Simulation summary

With MACE-MPA-0 (machine-learned potential), we obtain for Ba4AuGa (space group No. 123) a C44 of 9.31 GPa, a VRH Poisson's ratio of 0.244, a longitudinal wave velocity of the polycrystalline aggregate of 2.374 km s⁻¹, a transverse wave speed c_T in a polycrystalline solid of 1.382 km s⁻¹ and a Debye temperature derived from elastic moduli of 130.0 K.

Calculations on LuTeH (space group P-6m2) with r2SCAN+D4 yield an ε_s of 16.4.